DFT results

## C6H6N4O2 (P-1), -2% biaxial strain in the (100) plane
r2SCAN+D3(BJ) results
remark: doubtful
conduction-band effective mass: 3.26 m_0

## ilmenite-type MgGeO3 (R-3), -1.5% [1-100] uniaxial strain
hybrid DFT (HSE06) results
conduction-band effective mass: 0.35 m_0

## C18H10Br2O2S2 (P21/c)
r2SCAN+D3(BJ) results
conduction-band effective mass: 1.40 m_0

## In4Ga4Se7Te (P3m1)
r2SCAN+D3(BJ) results
conduction-band effective mass: 0.13 m_0

## NaLiV2Se3S (C2/m), (001) in-plane biaxial strain of +3%, no out-of-plane cell relaxation
r2SCAN+D3(BJ) results
conduction-band effective mass: 0.89 m_0

## BaScAgSe3 (P21/m), -1.6% biaxial strain in the (001) plane
DFT (PBEsol) results
conduction-band effective mass: 0.47 m_0

## Li2CdSiS2Se2 (Cc), (001) in-plane biaxial strain of +1.5%, no out-of-plane cell relaxation
DFT (r2SCAN) results
conduction-band effective mass: 0.24 m_0

## Ga2Al3BAs6 (Cm), under biaxial strain of +2.4% in the (010) plane
LAK results
conduction-band effective mass: 0.18 m_0

## LaHfNbO6 (P312)
hybrid DFT (HSE06) results
conduction-band effective mass: 1.50 m_0

## Ba3GeTe4 (P4/mmm)
rSCAN results
conduction-band effective mass: 0.20 m_0

## UCdO4 (R-3m), under biaxial strain of +3% in the (0001) plane
r2SCAN+SOC results
remark: doubtful
conduction-band effective mass: 5.38 m_0

## CuVF6 (R-3)
DFT (PBEsol) results
remark: doubtful
conduction-band effective mass: 1.40 m_0

## W2MoSe4Te2 (P3m1), under biaxial strain of -0.75% in the (0001) plane
r2SCAN+D3(BJ) results
conduction-band effective mass: 0.49 m_0

## AgAlHBr3 (P1)
DFT (PBEsol) results
conduction-band effective mass: 0.93 m_0

## LaBi2O4Cl (P4/mmm), under biaxial strain of +0.5% in the (001) plane
DFT (PBEsol) results
conduction-band effective mass: 0.27 m_0

## CaPb2Hf3O9 (Cmmm), at 4.5 GPa
DFT (PBEsol) results
conduction-band effective mass: 0.55 m_0

## Ca2B2SiO7 (P-421m), +1% uniaxial strain along [100]
GLLB-SC results
conduction-band effective mass: 0.56 m_0

## rhombohedral Al4C3, strained +1.12% in shear between [0001] and [11-20]
DFT-LDA results
remark: doubtful
conduction-band effective mass: 0.35 m_0

## AgCN (R3m), under biaxial strain of -0.5% in the (11-20) plane
DFT-LDA results
remark: doubtful: it relaxed to a cell whose proportions differ from the given one's by over 8%
conduction-band effective mass: 0.47 m_0

## MgPb2Hg2Te5 (Imm2)
AK13 results
remark: doubtful
conduction-band effective mass: 0.60 m_0

## Bi3SbV4O16 (P2), under biaxial strain of -1.6% in the (100) plane
DFT (r2SCAN) results
conduction-band effective mass: 1.52 m_0

## crystalline borazine (BNH2), pressure: 0.5 GPa
r2SCAN+D4 results
conduction-band effective mass: 1.65 m_0

## SrPtF6 (Fm-3m), under biaxial strain of +1.5% in the (001) plane
GLLB-SC results
remark: doubtful
conduction-band effective mass: 2.25 m_0

## W4S2Se5Te (P3m1)
GFN1-xTB (tight binding) results
remark: doubtful
conduction-band effective mass: 0.56 m_0